G0W0 with spin-orbit coupling run on Sr8Ca18MgO27 (space group R-3m, rhombohedral) finished: calculated band-gap energy = 6.1 eV
HSE06 hybrid DFT run on zinc-blende GeC (space group F-43m) finished: calculated band-gap energy = 2.4 eV
HSE06 hybrid DFT run on IrSb7Te16F48 (space group P1, triclinic) finished: calculated band-gap energy = 0.6 eV
HSE06 hybrid DFT run on ZnIn2SnO6 (space group Ibca) finished: calculated band-gap energy = 2.7 eV